Task: estimate the mBJ result for TiC3O8 in C2 (remark: doubtful).
Answer: hole mass (harmonic mean over directions) 5.990 m_e

Q: What does rSCAN give for ordered K0.25Li1.75O in P-43m?
A: The hole mass (harmonic mean over directions) is 3.297 m_e.

Q: What does LAK give for LaLu2ScO6 in P3m1 (remark: doubtful)?
A: The hole mass (harmonic mean over directions) is 1.545 m_e.

Q: What does r2SCAN+D3(BJ) give for LiBiSCl2 in Cmcm (remark: doubtful)?
A: The hole mass (harmonic mean over directions) is 1.153 m_e.

Q: What does PBE+D3 give for a sheet of CdPbO2 (+1% biaxial strain in its plane)?
A: The hole mass (harmonic mean over directions) is 0.599 m_e, the energy relative to the unstrained cell is 1.566 meV/atom and the mean in-plane stress, positive in tension is 0.554 N/m.

Q: What does PBE give for FeNbO4 in Cmmm?
A: The hole mass (harmonic mean over directions) is 1.009 m_e and the largest spin moment on one atom is 4.063 μB.

Q: What does BLYP give for Sn3SrNb2O9 in P-3m1?
A: The hole mass (harmonic mean over directions) is 0.681 m_e.

Task: estimate the WC result for hexagonal Na3Sb in P63/mmc (biaxial ε_∥ = +1.5%, (0001) plane).
Answer: hole mass (harmonic mean over directions) 0.176 m_e, energy relative to the unstrained cell 2.239 meV/atom and mean in-plane stress, positive in tension 0.778 GPa

Q: What does LDA give for ReSSe in P-1 (biaxial ε_∥ = -2%, (001) plane)?
A: The hole mass (harmonic mean over directions) is 0.913 m_e.

Task: estimate the LDA result for NiPS3 in C2/m (+4.5% shear strain between [100] and [010]) (remark: doubtful: the gap is so narrow that the bands may be inverted).
Answer: hole mass (harmonic mean over directions) 0.696 m_e

Task: estimate the vdW-DF-C09 result for CuTaO3 in R-3c (remark: doubtful).
Answer: hole mass (harmonic mean over directions) 2.446 m_e

Q: What does r2SCAN+rVV10 give for defect chalcopyrite CdAl2Te4?
A: The hole mass (harmonic mean over directions) is 0.308 m_e.

Q: What does LAK give for ordered Sc0.5Al0.5N in Cm ([001] axis strained uniaxially by +3%) (remark: doubtful)?
A: The hole mass (harmonic mean over directions) is 2.765 m_e.

Task: estimate the r2SCAN+D3(BJ) result for ordered Ge0.2Si0.8C in I-4m2 (+2.4% axial strain along [110] at fixed cross-section) (remark: doubtful).
Answer: hole mass (harmonic mean over directions) 0.445 m_e

Q: What does r²SCAN give for ordered Ge0.25Si0.75O2 in Fmm2 (6 GPa) (remark: doubtful)?
A: The hole mass (harmonic mean over directions) is 2.155 m_e.

Q: What does PBEsol give for SnSi5Ge6 in P-4m2 (+1.12% [110]/[001] shear strain) (remark: doubtful: the gap is so narrow that the bands may be inverted)?
A: The hole mass (harmonic mean over directions) is 0.118 m_e.

Q: What does r2SCAN+D3(BJ) give for ordered InTe0.125S0.125Se0.75 in R3m (biaxial ε_∥ = -3%, (0001) plane)?
A: The hole mass (harmonic mean over directions) is 0.295 m_e.

Q: What does LDA give for ordered Ge0.5Si2.5N4 in Pm (+4.5% [010]/[001] shear strain)?
A: The hole mass (harmonic mean over directions) is 1.022 m_e.

Task: estimate the LDA result for AuP2SbSe6 in C2 (remark: doubtful).
Answer: hole mass (harmonic mean over directions) 0.537 m_e

Q: What does mBJ give for HfZr2TiO8 in Pmm2 (remark: doubtful)?
A: The hole mass (harmonic mean over directions) is 1.628 m_e.

Q: What does PBE give for PbAl2TiO6 in P4/mmm (remark: doubtful)?
A: The hole mass (harmonic mean over directions) is 2.243 m_e.

Task: estimate the WC result for Pb2HfSnO6 in P4/mmm (remark: doubtful).
Answer: hole mass (harmonic mean over directions) 1.673 m_e

Task: estimate the r²SCAN result for NaLaTi2O6 in Pmm2 (remark: doubtful).
Answer: hole mass (harmonic mean over directions) 1.385 m_e

Task: estimate the PBEsol result for ScAl7N8 in Cm (+4.5% shear strain between [100] and [001]).
Answer: hole mass (harmonic mean over directions) 0.800 m_e, energy relative to the unstrained cell 7.098 meV/atom and shear stress 4.650 GPa